DFT results

Compound  Case  Functional  Remark  Reactant adsorption energy before reaction (negative means binding) [eV]  Overall reaction energy, separated reactants to separated products [eV]  Final-state energy before desorption, relative to the separated reactants [eV]  E_des of the gaseous product [eV]
amorphous SiO2 film surface carrying 4.1 fluorine atoms per nm²  ligand transfer F* + AlCl3 → Cl* + AlFCl2, which hands Cl to a top Si atom (originally bonded to 3 O and 1 F), 1.45 nm² slab cell  r²SCAN+rVV10  not checked against measurements; one patch of a glass that a learned potential made; the surface is metastable, as it has a lower form  -0.89  0.34  -0.64  0.99